crystal & symmetry & case & functional & remark & result \\
\hline
SnSi3O8 & Pmmm & - & GGA-PBEsol & - & energy of formation -2.4 eV per atom \\
ordered Al$_{0.25}$Ga$_{0.75}$ & Pm-3m, #221 & - & GGA-PBE & doubtful & energy of mixing from Al and Ga in the Fm-3m structure 36.91 meV/atom \\
Ca$_{2}$InN & Cmcm, #63 & (0 0 1) surface, 10.0 Å thick film & GGA-PBE & - & mean distance to the nearest neighbour 2.511 Å; distance between the film's outermost nuclei 7.849 Å; shortest distance between two atoms 2.342 Å \\
Cd$_{2}$MgTe$_{4}$Zn & Cm, #8 & (0 1 0) surface, 11.5 Å thick film & PW91 & - & ionization potential 5.4 eV \\